Computed values

Task: estimate the PET-OMat-S (machine-learned potential) result for a neutral Ag vacancy (site 2 of 2) in CrAu12Ag3 (P4/mmm) (32-atom cell, from the pure elements).
Answer: E$_f$ 0.55 eV

Task: estimate the r2SCAN result for a neutral Ba interstitial in Ba2Mg4Sn3Sb (P-4m2) (30-atom cell, from the pure elements).
Answer: E$_f$ 2.97 eV

Q: What does r2SCAN give for a neutral Al vacancy in La3AlO (Pm-3m) (40-atom cell, from the pure elements)?
A: The E$_f$ is 2.90 eV.

Q: What does r2SCAN+D4 give for a neutral oxygen monovacancy (VO) (site 3 of 3) in monoclinic BaSe$_2$O$_5$ (C2/c) (32-atom cell, from the pure elements) (remark: doubtful: it includes the strain energy of another functional's geometry)?
A: The E$_f$ is 2.58 eV.

Q: What does TM give for a neutral tellurium monovacancy (VTe) (next to 3 Mg and 1 Zn) in rhombohedral MgCdZn$_2$Te$_4$ (R3m) (32-atom cell, from the pure elements) (remark: doubtful: it includes the strain energy of another functional's geometry)?
A: The E$_f$ is 3.55 eV.

Task: estimate the vdW-DF3-opt2 result for a neutral interstitial hydrogen atom ($\mathrm{H_{i}}$) in cubic Zr$_2$MoCu (Fm$\bar{3}$m) (32-atom cell, from the pure elements) (remark: doubtful: it includes the strain energy of another functional's geometry).
Answer: E$_f$ -0.28 eV

Q: What does PET-OMat-S (machine-learned potential) give for a neutral scandium interstitial ($\mathrm{Sc_{i}}$) in trigonal Sc$_6$PtTe$_2$ (P31m) (27-atom cell, from the pure elements)?
A: The E$_f$ is 3.42 eV.

Q: What does r2SCAN+D3(BJ)-ATM give for a neutral tantalum monovacancy (VTa) (site 3 of 3) in triclinic Ta$_3$Nb$_2$TiC$_6$ (P1) (24-atom cell, from the pure elements) (remark: doubtful: it includes the strain energy of another functional's geometry)?
A: The E$_f$ is 5.59 eV.

Q: What does r2SCAN give for a neutral platinum monovacancy (VPt) in rhombohedral PtCu$_6$ (R$\bar{3}$m) (28-atom cell, Cu-rich)?
A: The E$_f$ is 1.08 eV.

Task: estimate the MS1 result for a neutral palladium antisite on the magnesium site (PdMg) in tetragonal Mg$_2$PdBi (P4/mmm) (32-atom cell, from the pure elements) (remark: doubtful: it includes the strain energy of another functional's geometry).
Answer: E$_f$ 0.40 eV

Q: What does r2SCAN give for a neutral Zn-on-Bi antisite in Pd9ZnBi2 (P4/mmm) (24-atom cell, from the pure elements)?
A: The E$_f$ is 0.14 eV.

Task: estimate the HSE06 result for a neutral tellurium monovacancy (VTe) (next to 2 Cd and 2 Zn) in monoclinic Cd$_5$ZnSe$_4$Te$_2$ (Cm) (36-atom cell, from the pure elements).
Answer: E$_f$ 2.78 eV

Q: What does PET-OMat-S (machine-learned potential) give for a neutral gold monovacancy (VAu) in rhombohedral BaAu$_6$Si$_8$ (R$\bar{3}$) (30-atom cell, from the pure elements)?
A: The E$_f$ is 1.14 eV.

Q: What does PBEsol give for a neutral aluminum antisite on the magnesium site (AlMg) in trigonal Mg$_3$Y$_3$Zn$_2$Al (P31m) (27-atom cell, from the pure elements)?
A: The E$_f$ is -0.51 eV.

Task: estimate the MACE-MPA-0 (machine-learned potential) result for a neutral tantalum antisite on the titanium site (TaTi) (next to 8 Al and 4 Ti) in monoclinic Ti$_4$TaAl$_5$ (P2/m) (30-atom cell, from the pure elements).
Answer: E$_f$ 0.28 eV

Q: What does r2SCAN give for a neutral indium monovacancy (VIn) (site 1 of 2) in monoclinic InGaN$_2$ (Cc) (32-atom cell, from the pure elements)?
A: The E$_f$ is 6.00 eV.

Task: estimate the LDA result for a neutral aluminum monovacancy (VAl) (site 2 of 2) in tetragonal TiTaRu$_4$Al$_2$ (P4/mmm) (32-atom cell, from the pure elements) (remark: doubtful: it includes the strain energy of another functional's geometry).
Answer: E$_f$ 5.54 eV

Task: estimate the PET-OMAD-S (machine-learned potential) result for a neutral selenium interstitial ($\mathrm{Se_{i}}$) in rhombohedral Pd$_3$Se$_2$ (R32) (45-atom cell, Pd-rich).
Answer: E$_f$ 1.91 eV

Task: estimate the r2SCAN+D3(BJ)-ATM result for a neutral palladium interstitial ($\mathrm{Pd_{i}}$) in monoclinic Ba$_6$PdAg$_5$ (C2/m) (36-atom cell, from the pure elements).
Answer: E$_f$ -0.22 eV

Q: What does MACE-MPA-0 (machine-learned potential) give for a neutral zirconium antisite on the tin site (ZrSn) in hexagonal Zr$_6$MnSn$_2$ (P$\bar{6}$2m) (27-atom cell, from the pure elements) (remark: doubtful: it relaxed to a cell whose proportions differ from the given one's by over 8%)?
A: The E$_f$ is 2.32 eV.

Q: What does optB88-vdW give for a neutral selenium monovacancy (VSe) (site 1 of 2) in monoclinic WMo$_3$Se$_2$Te$_6$ (Cm) (24-atom cell, from the pure elements) (remark: doubtful: it includes the strain energy of another functional's geometry)?
A: The E$_f$ is 3.36 eV.

Q: What does r2SCAN+rVV10 give for a neutral O interstitial in LaThPt4Si4 (C2/m) (30-atom cell, from the pure elements) (remark: doubtful: it includes the strain energy of another functional's geometry)?
A: The E$_f$ is -3.25 eV.

Q: What does HSE06 give for a neutral cobalt monovacancy (VCo) (site 3 of 4) in monoclinic Zr$_3$Co$_8$Ni (Cm) (36-atom cell, from the pure elements) (remark: doubtful: it includes the strain energy of another functional's geometry)?
A: The E$_f$ is 1.53 eV.

Task: estimate the r2SCAN result for a neutral Cr vacancy in CrAl7 (Fm-3m) (32-atom cell, Al-rich).
Answer: E$_f$ 0.42 eV